Calculated properties

Compound & Space group & Case & Theory & Remark & Result \\
\hline
rhombohedral Al$_4$Zr$_2$C$_5$ & R-3m, rhombohedral & Zr-site Na, 1 in every 6 substituted & optPBE-vdW & - & density of states within about 0.4 eV of the Fermi level 0.354 states/eV per atom \\
Nb3Se4 & P63/m & - & SOGGA11 & - & density of states within about 0.4 eV of the Fermi level 0.452 states/eV per atom \\
tetragonal Y$_2$Pt$_3$CuGa$_4$ & P-4m2, tetragonal & neutral Y self-interstitial, calculated in a cell of 30 atoms & r2SCAN+SOC & - & density of states within about 0.4 eV of the Fermi level 0.445 states/eV per atom \\
Pd2NiTe6 & P-31m & - & vdW-DF-cx & - & density of states within about 0.4 eV of the Fermi level 0.509 states/eV per atom \\
1T-VS$_2$ & P-3m1, trigonal & vanadium-site Al, 1 in every 9 substituted & OFR2 & - & density of states within about 0.4 eV of the Fermi level 0.513 states/eV per atom; spin polarisation near the Fermi level 48.57 %; net spin moment of the cell 6.78 μB; largest spin moment on one atom 1.008 μB \\
tetragonal ZrNi$_2$Si$_2$ & I4/mmm, tetragonal & - & MN12-SX & - & density of states within about 0.4 eV of the Fermi level 0.391 states/eV per atom \\
tetragonal CaMg$_5$Sc$_4$ & P4/mmm, tetragonal & - & r2SCAN+D3(BJ)-ATM & - & density of states within about 0.4 eV of the Fermi level 0.947 states/eV per atom \\
monoclinic Cu$_2$HgSnSTe$_3$ & Cm, monoclinic & - & r2SCAN & - & density of states within about 0.4 eV of the Fermi level 0.132 states/eV per atom \\
orthorhombic W$_2$TiMoSi$_4$ & Pmm2, orthorhombic & Si-site As (next to 4 Mo, 6 Si and 2 W), 1 in every 16 substituted & HSE06 & - & density of states within about 0.4 eV of the Fermi level 0.346 states/eV per atom \\
tetragonal CrRu$_2$Zn & P4/mmm, tetragonal & Zn-site Mg, 12.5% Mg doping & r2SCAN & - & density of states within about 0.4 eV of the Fermi level 0.804 states/eV per atom; spin polarisation near the Fermi level 47.37 %; largest spin moment on one atom 1.711 μB \\
triclinic Nb$_5$Au & P-1, triclinic & - & r2SCAN & - & density of states within about 0.4 eV of the Fermi level 0.882 states/eV per atom; shear modulus (Hill average) 50.70 GPa; Young's modulus (Hill average) 139.3 GPa; Poisson's ratio (Hill average) 0.374; longitudinal speed of sound in a polycrystal 4.967 km/s; transverse speed of sound in a polycrystal 2.228 km/s \\
orthorhombic Y$_5$Ni$_2$Bi & Fmmm, orthorhombic & neutral Bi vacancy, calculated in a cell of 32 atoms & PBEsol & - & density of states within about 0.4 eV of the Fermi level 1.063 states/eV per atom \\
Sc3Zn2Ga & P-3m1 & - & LDA & - & density of states within about 0.4 eV of the Fermi level 0.760 states/eV per atom \\
cubic Ni$_4$CuIn & F-43m, cubic & - & PBEsol & not the ground state; doubtful & density of states within about 0.4 eV of the Fermi level 0.994 states/eV per atom \\
monoclinic Ba$_2$LaHfO$_6$ & C2/m, monoclinic & - & HSE06 & - & density of states within about 0.4 eV of the Fermi level 0.795 states/eV per atom \\
hexagonal YAgIn & P-62m, hexagonal & - & MGGAC & - & density of states within about 0.4 eV of the Fermi level 0.462 states/eV per atom \\
tetragonal Ge$_4$SiC & I-4m2, tetragonal & - & LDA & - & density of states within about 0.4 eV of the Fermi level 0.074 states/eV per atom \\
Ca3Mg2Al & Cmmm & neutral Al vacancy, 36-atom cell & PBEsol & - & density of states within about 0.4 eV of the Fermi level 0.725 states/eV per atom \\
LaCoIn5 & P4/mmm & - & LDA & - & density of states within about 0.4 eV of the Fermi level 0.471 states/eV per atom \\
triclinic Si$_3$C & P-1, triclinic & Si-site P (site 5 of 6), 1 in every 24 substituted & PBEsol & - & density of states within about 0.4 eV of the Fermi level 0.173 states/eV per atom \\
L12 CrPt3 & Pm-3m & As substituting for Cr, 1 in 8 & PBEsol & - & density of states within about 0.4 eV of the Fermi level 1.098 states/eV per atom; spin polarisation near the Fermi level 54.09 %; net spin moment of the cell 19.41 μB; largest spin moment on one atom 2.745 μB \\
rhombohedral SrY$_4$Se$_5$ & R-3m, rhombohedral & neutral Y vacancy (site 1 of 2), calculated in a cell of 30 atoms & rev-vdW-DF2 & - & density of states within about 0.4 eV of the Fermi level 0.345 states/eV per atom \\
cubic InCoSb & F-43m, cubic & neutral In self-interstitial, calculated in a cell of 24 atoms & rev-vdW-DF2 & - & density of states within about 0.4 eV of the Fermi level 0.500 states/eV per atom \\
tetragonal Mg$_3$TiCo$_2$Rh$_2$ & P-4m2, tetragonal & - & MVS & - & density of states within about 0.4 eV of the Fermi level 0.851 states/eV per atom \\
rock-salt TiC & Fm-3m & Cu substituting for Ti, 1 in 16 & vdW-DF3-opt1 & - & density of states within about 0.4 eV of the Fermi level 0.221 states/eV per atom \\
PdIn2 & Fddd & - & PBEsol & - & density of states within about 0.4 eV of the Fermi level 0.354 states/eV per atom \\
trigonal Ta$_2$NbB$_6$ & P-31m, trigonal & - & HSE06 & - & density of states within about 0.4 eV of the Fermi level 0.273 states/eV per atom \\
tetragonal MnFe$_5$CoNi$_5$ & P4mm, tetragonal & - & r2SCAN & doubtful: it relaxed to a cell whose proportions differ from the given one's by over 8% & density of states within about 0.4 eV of the Fermi level 0.677 states/eV per atom; spin polarisation near the Fermi level -55.72 %; largest spin moment on one atom 3.523 μB \\
tetragonal Ti$_2$MoCr$_3$ & P4/mmm, tetragonal & - & PBEsol & - & density of states within about 0.4 eV of the Fermi level 1.284 states/eV per atom \\
monoclinic Pd$_6$SnBi$_2$ & Cm, monoclinic & Sn-site As, 1 in every 4 substituted & r2SCAN+D3(BJ) & - & density of states within about 0.4 eV of the Fermi level 0.357 states/eV per atom \\
HfW3N2 & P4mm & neutral N vacancy (next to 4 Hf and 2 W), 24-atom cell & PBEsol & - & density of states within about 0.4 eV of the Fermi level 0.420 states/eV per atom \\
rhombohedral ZnCu$_4$NiSe$_8$ & R3m, rhombohedral & - & TM & - & density of states within about 0.4 eV of the Fermi level 0.757 states/eV per atom \\